First-principles data

Crystal, Symmetry, Functional, Result
RhPt6Sb, P4/mmm, r2SCAN, electron occupation of the 4d subshell per rhodium atom 8.1; mean energy of the filled rhodium 4d states measured from the Fermi level -2.71 eV; electron occupation of the 5d subshell per platinum atom 9.0; mean energy of the filled platinum 5d states measured from the Fermi level -3.49 eV; electron occupation of the 5s subshell per antimony atom 1.6; mean energy of the filled antimony 5s states measured from the Fermi level -10.52 eV
yttrium zirconate, C2/m, r2SCAN, electron occupation of the 4d subshell per yttrium atom 1.1; centroid of the occupied Y 4d PDOS (E_VBM = 0) -1.97 eV; electron occupation of the 4d subshell per zirconium atom 1.8; centroid of the occupied Zr 4d PDOS (E_VBM = 0) -2.22 eV; electron occupation of the 2p subshell per oxygen atom 4.9; centroid of the occupied O 2p PDOS (E_VBM = 0) -1.41 eV
Ba4Rh3ZrO12, R-3m, r2SCAN, electron occupation of the 2p subshell per oxygen atom 5.0; mean energy of the filled oxygen 2p states measured from the Fermi level -3.22 eV
C12H17N3O3, P-1, r2SCAN+rVV10, electron occupation of the 2p subshell per nitrogen atom 3.1; centroid of the occupied N 2p PDOS (E_VBM = 0) -6.29 eV
Mg8Ni2In3, Cmmm, r2SCAN, electron occupation of the 3d subshell per nickel atom 9.2; mean energy of the filled nickel 3d states measured from the Fermi level -1.46 eV; electron occupation of the 5s subshell per indium atom 1.6; mean energy of the filled indium 5s states measured from the Fermi level -5.43 eV; electron occupation of the 5p subshell per indium atom 3.1; mean energy of the filled indium 5p states measured from the Fermi level -2.56 eV
Zr3Ir2PdIn2Al, Amm2, r2SCAN, electron occupation of the 5s subshell per indium atom 1.1; mean energy of the filled indium 5s states measured from the Fermi level -6.28 eV; electron occupation of the 5p subshell per indium atom 2.4; mean energy of the filled indium 5p states measured from the Fermi level -2.87 eV; electron occupation of the 3p subshell per aluminum atom 2.3; mean energy of the filled aluminum 3p states measured from the Fermi level -3.08 eV
KNi2Te3, P-3m1, r2SCAN+rVV10, electron occupation of the 3p subshell per potassium atom 6.0; centroid of the occupied K 3p PDOS (E_VBM = 0) -14.75 eV; electron occupation of the 3d subshell per nickel atom 8.9; centroid of the occupied Ni 3d PDOS (E_VBM = 0) -1.82 eV; electron occupation of the 5s subshell per tellurium atom 1.8; centroid of the occupied Te 5s PDOS (E_VBM = 0) -11.55 eV
BiCdO2Br, P2_1/m, r2SCAN+rVV10, electron occupation of the 2p subshell per oxygen atom 5.1; centroid of the occupied O 2p PDOS (E_VBM = 0) -2.35 eV; electron occupation of the 4p subshell per bromine atom 5.6; centroid of the occupied Br 4p PDOS (E_VBM = 0) -1.82 eV
Ca2PdZn4Ge3, P-4m2, r2SCAN, electron occupation of the 4d subshell per palladium atom 9.5; mean energy of the filled palladium 4d states measured from the Fermi level -2.96 eV; electron occupation of the 3d subshell per zinc atom 10; mean energy of the filled zinc 3d states measured from the Fermi level -7.66 eV; electron occupation of the 4s subshell per germanium atom 1.7; mean energy of the filled germanium 4s states measured from the Fermi level -8.82 eV
Na3MnIn3S8, R-3m, r2SCAN, electron occupation of the 3d subshell per manganese atom 5.3; centroid of the occupied Mn 3d PDOS (E_VBM = 0) -3.02 eV; electron occupation of the 5s subshell per indium atom 0.9; centroid of the occupied In 5s PDOS (E_VBM = 0) -5.78 eV; electron occupation of the 5p subshell per indium atom 1.5; electron occupation of the 3p subshell per sulfur atom 4.8
LaPd2Ag, R-3m, r2SCAN, electron occupation of the 4d subshell per silver atom 9.8; mean energy of the filled silver 4d states measured from the Fermi level -4.74 eV
BaCaRu2Ge2, P4mm, r2SCAN, electron occupation of the 5p subshell per barium atom 5.9; mean energy of the filled barium 5p states measured from the Fermi level -13.71 eV; electron occupation of the 4d subshell per ruthenium atom 7.7; mean energy of the filled ruthenium 4d states measured from the Fermi level -2.03 eV; electron occupation of the 4s subshell per germanium atom 1.5; mean energy of the filled germanium 4s states measured from the Fermi level -8.79 eV
CeFe2Si2, I4/mmm, r2SCAN, electron occupation of the 3p subshell per silicon atom 3.0; mean energy of the filled silicon 3p states measured from the Fermi level -3.08 eV
ZnMn2GaO6, P1, r2SCAN+U, electron occupation of the 4p subshell per gallium atom 0.7; centroid of the occupied Ga 4p PDOS (E_VBM = 0) -5.04 eV; electron occupation of the 2p subshell per oxygen atom 5.0; centroid of the occupied O 2p PDOS (E_VBM = 0) -3.88 eV
PdRuF6, P-31c, r2SCAN, electron occupation of the 4d subshell per palladium atom 8.3; centroid of the occupied Pd 4d PDOS (E_VBM = 0) -2.38 eV; electron occupation of the 4d subshell per ruthenium atom 5.6; centroid of the occupied Ru 4d PDOS (E_VBM = 0) -4.07 eV; electron occupation of the 2p subshell per fluorine atom 5.5; centroid of the occupied F 2p PDOS (E_VBM = 0) -5.02 eV
Sc4N2S3, C2/m, r2SCAN, electron occupation of the 3d subshell per scandium atom 1.4; centroid of the occupied Sc 3d PDOS (E_VBM = 0) -2.21 eV; electron occupation of the 2p subshell per nitrogen atom 4.2; centroid of the occupied N 2p PDOS (E_VBM = 0) -1.67 eV; electron occupation of the 3p subshell per sulfur atom 4.9; centroid of the occupied S 3p PDOS (E_VBM = 0) -2.57 eV
Li3B7O12, P-1, r2SCAN, electron occupation of the 2p subshell per boron atom 1.1; centroid of the occupied B 2p PDOS (E_VBM = 0) -5.25 eV; electron occupation of the 2p subshell per oxygen atom 5.0; centroid of the occupied O 2p PDOS (E_VBM = 0) -3.23 eV
Zr5Mo, P4/mmm, r2SCAN, electron occupation of the 4d subshell per zirconium atom 3.1; mean energy of the filled zirconium 4d states measured from the Fermi level -1.39 eV; electron occupation of the 4d subshell per molybdenum atom 5.4; mean energy of the filled molybdenum 4d states measured from the Fermi level -1.58 eV
ThSe3, P21/m, r2SCAN+rVV10, electron occupation of the 6d subshell per thorium atom 2.3; electron occupation of the 5f subshell per thorium atom 0.6; centroid of the occupied Th 5f PDOS (E_VBM = 0) -1.28 eV; electron occupation of the 4p subshell per selenium atom 4.3; centroid of the occupied Se 4p PDOS (E_VBM = 0) -2.06 eV
La2Zn5Al3, P-4m2, r2SCAN, electron occupation of the 5d subshell per lanthanum atom 2.7; mean energy of the filled lanthanum 5d states measured from the Fermi level -1.92 eV; electron occupation of the 4f subshell per lanthanum atom 0.1; mean energy of the filled lanthanum 4f states measured from the Fermi level -1.46 eV; electron occupation of the 3d subshell per zinc atom 9.9; mean energy of the filled zinc 3d states measured from the Fermi level -7.34 eV
AgCoPtO4, Imma, r2SCAN+U, electron occupation of the 4d subshell per silver atom 9.8; centroid of the occupied Ag 4d PDOS (E_VBM = 0) -1.97 eV; electron occupation of the 3d subshell per cobalt atom 7.2; centroid of the occupied Co 3d PDOS (E_VBM = 0) -2.60 eV; electron occupation of the 5d subshell per platinum atom 7.7; centroid of the occupied Pt 5d PDOS (E_VBM = 0) -3.95 eV
CuSn(SO4)2, P-1, r2SCAN+U, electron occupation of the 3p subshell per sulfur atom 1.2; centroid of the occupied S 3p PDOS (E_VBM = 0) -6.39 eV; electron occupation of the 2p subshell per oxygen atom 4.9; centroid of the occupied O 2p PDOS (E_VBM = 0) -3.15 eV
Ni5CuGa4, P4/mmm, r2SCAN, electron occupation of the 4p subshell per gallium atom 2.4; mean energy of the filled gallium 4p states measured from the Fermi level -4.75 eV
Cu6Zn3Ge, P2_1/m, r2SCAN, electron occupation of the 3d subshell per copper atom 9.8; mean energy of the filled copper 3d states measured from the Fermi level -3.43 eV; electron occupation of the 3d subshell per zinc atom 10; mean energy of the filled zinc 3d states measured from the Fermi level -7.85 eV; electron occupation of the 4s subshell per germanium atom 1.6; mean energy of the filled germanium 4s states measured from the Fermi level -8.92 eV
Ni12CuGe3, P4/mmm, r2SCAN, electron occupation of the 4p subshell per germanium atom 3.1; mean energy of the filled germanium 4p states measured from the Fermi level -4.98 eV
Rb5KTe3, C2/c, r2SCAN+rVV10, electron occupation of the 4p subshell per rubidium atom 6.0; centroid of the occupied Rb 4p PDOS (E_VBM = 0) -10.86 eV; electron occupation of the 3p subshell per potassium atom 6.0; centroid of the occupied K 3p PDOS (E_VBM = 0) -13.69 eV; electron occupation of the 5s subshell per tellurium atom 1.8; centroid of the occupied Te 5s PDOS (E_VBM = 0) -8.63 eV
C26H36Al2Cl6N2, P-1, r2SCAN+rVV10, electron occupation of the 2p subshell per nitrogen atom 3.4; centroid of the occupied N 2p PDOS (E_VBM = 0) -5.87 eV; electron occupation of the 1s subshell per hydrogen atom 0.7; centroid of the occupied H 1s PDOS (E_VBM = 0) -4.90 eV; electron occupation of the 3p subshell per aluminum atom 0.8; centroid of the occupied Al 3p PDOS (E_VBM = 0) -3.32 eV
La2Pt4Ga3P, P-4m2, r2SCAN, electron occupation of the 4s subshell per gallium atom 1.2; mean energy of the filled gallium 4s states measured from the Fermi level -7.00 eV; electron occupation of the 4p subshell per gallium atom 2.1; mean energy of the filled gallium 4p states measured from the Fermi level -3.37 eV; electron occupation of the 3p subshell per phosphorus atom 3.5; mean energy of the filled phosphorus 3p states measured from the Fermi level -4.59 eV
VZn2Al8, C2/m, r2SCAN, electron occupation of the 3d subshell per vanadium atom 4.1; mean energy of the filled vanadium 3d states measured from the Fermi level -1.65 eV; electron occupation of the 3d subshell per zinc atom 9.9; mean energy of the filled zinc 3d states measured from the Fermi level -7.93 eV; electron occupation of the 3p subshell per aluminum atom 2.3; mean energy of the filled aluminum 3p states measured from the Fermi level -4.30 eV
CdCoFeF6, P4_2nm, r2SCAN+U, electron occupation of the 2p subshell per fluorine atom 5.8; centroid of the occupied F 2p PDOS (E_VBM = 0) -5.18 eV
Ti2CrRh, P4/mmm, r2SCAN, electron occupation of the 3d subshell per titanium atom 2.8; mean energy of the filled titanium 3d states measured from the Fermi level -2.08 eV; electron occupation of the 3d subshell per chromium atom 5.2; mean energy of the filled chromium 3d states measured from the Fermi level -1.63 eV; electron occupation of the 4d subshell per rhodium atom 8.3; mean energy of the filled rhodium 4d states measured from the Fermi level -3.65 eV
Sc2MgAl, P4/mmm, r2SCAN, electron occupation of the 3d subshell per scandium atom 2.0; mean energy of the filled scandium 3d states measured from the Fermi level -1.31 eV; electron occupation of the 3p subshell per aluminum atom 2.7; mean energy of the filled aluminum 3p states measured from the Fermi level -2.31 eV